According to r2SCAN+rVV10, a Cr atom (bonded to 6 C) of gaseous hexacarbonylchromium (Cr(CO)6) (one molecule in free space) has a bond length d(Cr-C) of 1.89 angstrom.